We ran DFT (PBE) on CrFeHgZn [P4mm] (at 4 GPa) (remark: not the ground state) and found that its net moment is 1.41 μB/atom.
We ran DFT (PBEsol) on Pb2Co3Fe3C2 [Pmmm, #47] (ε_biax = +1.5% in the (100) plane) and found that its net moment is 0.64 μB/atom.
When LaFeTe3 [Pm-3m] is calculated with WC, the net moment is 0.55 μB/atom.
When Al3CuCoRu [Amm2, #38] (under uniaxial strain of +1.2% in the [100] direction) is calculated with DFT (PBE), the net moment is 0.09 μB/atom.